Computed values

## tetragonal BaCu2O2 (space group I4_1/amd, #141), cadmium atom occupying a copper lattice site (CdCu), sublattice concentration 1/12
DFT (r2SCAN) results
a-axis lattice constant: 5.771 Å
lattice parameter c: 10.11 Å
avg. dopant–NN distance (2 neighbors): 2.263 Å
ΔV_atom/V_atom: 2.168 %

## VPd7 (space group I4/mmm), (100) surface, 7.7 Å film
DFT (PBEsol) results
work function φ: 5.03 eV

## VGaO3 (space group Cmcm), (010) surface, 18.1 Å film
optB88-vdW results
remark: not the ground state
work function φ: 3.73 eV

## cubic IrRhAl2 (110) surface (space group Fm-3m, #225), 8.4 Å thick layer
DFT (PBEsol) results
work function φ: 5.05 eV

## rhombohedral Sc2PBi (space group R3m, #160)
DFT (r2SCAN) results
a-axis lattice constant: 3.815 Å
lattice parameter c: 21.55 Å

## K4H3F (space group I4/mmm), neutral H vacancy (site 2 of 2), 32-atom cell
DFT (PBEsol) results
total spin moment per cell: 1 μ_B
maximum spin magnetic moment on a single atom: 0.011 μ_B

## orthorhombic MgPb2Sn2Se5 (space group Imm2, #44)
PET-OMat-S (machine-learned potential) results
lowest optical phonon frequency at Γ (imaginary shown as negative): -71.52 1/cm

## monoclinic Ir3Co4Ag (space group P2/m, #10), manganese atom occupying a cobalt lattice site (MnCo) (site 1 of 3), sublattice concentration 1/16
DFT (r2SCAN) results
density of states within about 0.4 eV of the Fermi energy: 0.869 states/eV per atom
spin polarization ratio near the Fermi energy: -51.65 %
total spin moment per cell: 40.65 μ_B
maximum spin magnetic moment on a single atom: 3.908 μ_B

## tetragonal Ru2PtAl3 (space group P4/mmm, #123)
DFT (PBEsol) results
formation energy from the elements: -0.82 eV/atom

## cubic Ba2NiSbO6 (space group Fm-3m, #225), tin atom occupying an antimony lattice site (SnSb), sublattice concentration 1/4
v2-sregTM results
density of states within about 0.4 eV of the Fermi energy: 0.248 states/eV per atom

## Sr2In2O5, (100) film, about 14 Å thick (on the ordered crystal's own axes)
HISS results
valence band maximum below the vacuum level: 5.05 eV

## Fe4Ir, slab model of the (110) surface, film thickness ~9 Å, {310}-oriented with respect to the parent cubic axes
DFT (r2SCAN) results
calculated E_g: 0.00 eV

## orthorhombic Ag5Sn (space group Cmmm, #65)
MACE-MPA-0 (machine-learned potential) results
Hill-averaged shear modulus G_H: 17.95 GPa
Hill-averaged Young's modulus: 49.54 GPa
ν_VRH: 0.380
polycrystalline P-wave velocity: 3.104 km s⁻¹
transverse acoustic velocity v_T in polycrystalline form: 1.368 km s⁻¹
Debye characteristic temperature from elastic data: 172.3 K

## hexagonal Sc3RhAl3Si2 (space group P-62m, #189)
hybrid DFT (HSE06) results
density of states within about 0.2 eV of the Fermi energy: 0.249 states/eV per atom

## ScAu3 (space group Pmmn), (100) surface, 9.6 Å film
DFT (r2SCAN) results
work function φ: 4.45 eV

## cubic Cs2PbPdCl6 (space group Fm-3m, #225), copper atom occupying a palladium lattice site (CuPd), sublattice concentration 1/4
DFT (PBEsol) results
maximum spin magnetic moment on a single atom: 0.109 μ_B

## monoclinic NbPt3 (space group P2_1/m, #11), silver atom occupying a niobium lattice site (AgNb) (site 2 of 2), sublattice concentration 1/8
hybrid DFT (HSE06) results
density of states within about 0.4 eV of the Fermi energy: 0.408 states/eV per atom

## tetragonal Ru3RhAl4 (100) surface (space group I4/mmm, #139), 8.4 Å thick layer
r2SCAN+D3(BJ) results
surface formation energy: 2.87 J m⁻²

## MgZn5S5Se (space group P3m1), P substituting for Se, 1 in 4
DFT (LDA) results
remark: doubtful: it includes the strain energy of another functional's geometry
substitution energy: 1.70 eV

## rhombohedral HfZr3WC5 (space group R3m, #160)
hybrid DFT (HSE06) results
density of states within about 0.4 eV of the Fermi energy: 0.169 states/eV per atom

## monoclinic InSb3STe5 (space group Cm, #8), two-dimensional crystal, 2-layer
PBEsol+D3 results
remark: doubtful
valence band maximum below the vacuum level: 5.08 eV

## CsLi3Ta4S12 (space group Im-3)
MACE-MPA-0 (machine-learned potential) results
average volume per atom: 20.5 Å^3/atom

## hexagonal Ti2Cu3Si (10-10) surface (space group P6_3/mmc, #194), 4.2 Å thick layer
PBEsol+DMFT results
maximum dynamically screened moment of a d shell in the paramagnetic state: 0.737 μ_B
highest instantaneous on-site magnetic moment of the d electrons: 1.781 μ_B
quasiparticle mass enhancement: 1.528

## monoclinic Mg5VO6 (010) surface (space group C2/m, #12), 9.0 Å thick layer
mBEEF results
work function φ: 3.31 eV